Computed values

α-quartz SiO$_{2}$(0001) with 9.7 OH per nm², all in geminal Si(OH)2 pairs, etch step (*O)SiF3 + HCl(g) → *OH + SiClF3(g) (HCl breaking the last Si-O back bond; once the site has reacted with 1 HF), 1.44 nm² slab cell by ωB97M-V//r²SCAN+rVV10 (remark: r2SCAN+rVV10 missed its lab check on barriers) => E$_{a}$ from the adsorbed state 1.58 eV, E$_{TS}$ relative to the separated reactants 1.38 eV, reverse activation energy from the adsorbed products 1.45 eV, overall energy barrier, desorption included (largest energy rise from any state to any later state) 1.58 eV
O vacancy capturing one H in amorphous In-Zn-O (In:Zn = 1:1), 6-site average, 1 In + 3 Zn coordination, E$_{F}$ = E$_{C}$, ½O$_{2}$ and ½H$_{2}$ references by HSE06 (remark: a learned potential made the glass; not checked against measurements) => formation energy in charge state +1 2.47 eV
the gas-phase reaction CH3CHCCCH2 → CH2CCCH + CH3 by a collision-limit estimate on r²SCAN-D4//PBE0-D3(BJ) with Lindemann falloff (remark: not checked against measurements) => log10 of the upper limit to the rate constant in s⁻¹ at 300 °C in 100 Pa of N$_{2}$ -10.5
otherwise clean Si(001)-2×1 under +3.0% in-plane strain, reaction Cl* + H* → HCl(g) (recombinative desorption) at the two atoms of one dimer (Si-Cl and Si-H), in-plane supercell area 2.51 nm² by rev-vdW-DF2//r²SCAN+rVV10 (remark: r2SCAN+rVV10 missed its lab check on barriers; a bare dimer is flat rather than buckled in some state; no saddle was found; on this stretched face a flat dimer may be lower) => activation energy 2.79 eV
Al/Ir-terminated IrAl(110) with adsorbed SiC by RPBE//rev-vdW-DF2 (remark: the same calculation in rev-vdW-DF2 missed its lab check) => formation energy referenced to gas-phase CH$_{4}$, SiH$_{4}$ and H$_{2}$ 2.39 eV
pristine (010) facet of Pnma NiSi (smallest lattice constant b), surface Si atom (bonded to 4 Ni and Si, and to O of the adsorbate; 0.1 Å above the adsorbate-free surface's top heavy atom; one of 2 alike) beside intact adsorbed Mo(CO)6, coverage 0.89 × 10¹⁴ cm⁻² by RPBE ΔSCF on r²SCAN+rVV10 geometries (remark: its lab check passed, but had no case like this; the thin slab distorts; the surface is metastable, as it has a lower form; at best metastable, as a reacted form is lower; a bond of the surface opens) => E$_{B}$(Si 2p3/2) (E$_{F}$ = 0, calibrated to one experimental line) 99.89 eV, Si 2p3/2 relative binding energy (substrate line set to zero) 0.21 eV
amorphous In-Ga-Zn oxide (In:Ga:Zn = 3:1:2), In atom (bonded to 6 O; 2.60 Å from the defect) at interstitial H (charge +1; as a hydroxyl; nearest metals In at 2.6 Å, In at 2.7 Å, In at 2.8 Å, Ga at 2.8 Å and In at 2.9 Å) by LAK on r²SCAN geometries (remark: such values missed their lab check, which had only other elements; a learned potential made the glass) => C_Q (e²qQ/h) of ¹¹⁵In -145 MHz
interstitial H near the interface of nitrided SiO2 on the polar faces of 4H-SiC, 1.2 Å into the amorphous SiO2 from interface 2, the C face, (000-1), of 4H-SiC against nitrided SiO2, bonded to 1 N at charge +1, bonded to 1 C at charge -1, Fermi level at the VBM of 4H-SiC, against H2 molecules by HSE06 (remark: one site in one model; probably a metastable form; not checked against measurements) => defect formation energy in charge state -1 1.64 eV